Simulation summary

Al4AsSb3Te4Zn4 [Pm, monoclinic], wavelength: 248
functional: HSE06
refractive index at 248 nm on HSE06's bands: 3.19
birefringence at 248 nm on HSE06's bands: 0.016

2H-LiNbS2, wavelength: 248
functional: HSE06
refractive index at 248 nm on HSE06's bands: 3.19
birefringence at 248 nm on HSE06's bands: 0.647

GaRh3S6 [P21, monoclinic], wavelength: 248
functional: HSE06
refractive index at 248 nm on HSE06's bands: 2.32
birefringence at 248 nm on HSE06's bands: 0.199

Ca2CuZn2AsP2 [P63mc], wavelength: 248
functional: HSE06
refractive index at 248 nm on HSE06's bands: 2.39
birefringence at 248 nm on HSE06's bands: 0.315

AlSbTeZn [R3m, rhombohedral], wavelength: 248
functional: HSE06
refractive index at 248 nm on HSE06's bands: 2.85
birefringence at 248 nm on HSE06's bands: 0.104

palladium dioxide (PdO2) [Pnnm, orthorhombic], wavelength: 248
functional: HSE06
refractive index at 248 nm on HSE06's bands: 3.01
birefringence at 248 nm on HSE06's bands: 1.091